HfSeH2 in R-3m, 2D form, 1-layer | rVV10 | calculated band gap 0.97 eV
Mn2FeAl3 in P4/mmm, (110) surface, thickness t = 6.0 Å | GGA-PBEsol | mean distance to the nearest neighbour 2.479 Å | distance between the film's outermost nuclei 4.314 Å | shortest distance between two atoms 2.415 Å
Pt7Cu2 in P-31m, neutral B interstitial, 27-atom cell | r²SCAN | density of states within about 0.4 eV of the Fermi level 0.865 states/eV per atom
TiCu8 in I4/mmm, Ag substitutional on Cu (AgCu) (next to 10 Cu and 2 Ti), substituted fraction x = 1/24 | HSE | density of states within about 0.4 eV of the Fermi level 0.465 states/eV per atom
Pb6S2Se3Te in P-3m1, neutral Te on the S site (TeS), supercell of 48 atoms | HSE | mean outward shift of the defect site's first shell of neighbours 0.142 Å | largest shift of a host atom 0.176 Å
CsNbP2O8 in C2/m | DSH | calculated widest gap near the Fermi level 6.371 eV | calculated gap between filled and empty levels 6.371 eV
ordered Ga0.75Al0.25BN2 in Cm, neutral Ga on the B site (GaB) (site 2 of 3), supercell of 32 atoms | r2SCAN+rVV10 | mean outward shift of the defect site's first shell of neighbours 0.207 Å | largest shift of a host atom 0.289 Å
SrCuInSe3 in P21/m, (010) surface, 10.1 Å film | GGA-PBEsol | electron affinity 3.99 eV
Ga4BAs4Sb in R3m, (11-20) surface, 7.9 Å film | BEEF-vdW | ionization potential 5.09 eV
Li2CaAg2P2 in R-3m, (10-11) surface, thickness t = 10.9 Å | HSE12 | calculated band gap 1.13 eV
Hf2ZrPd9 in P4/mmm, neutral Pd vacancy (site 2 of 4), 24-atom cell | SOGGA (remark: doubtful: the average over energy may be far from the value at the Fermi level itself, and can even change the other way) | density of states within about 0.4 eV of the Fermi level 0.516 states/eV per atom
La3ZnAlS7 in P63 | r²SCAN | lattice constant a 10.28 Å | lattice constant c 6.114 Å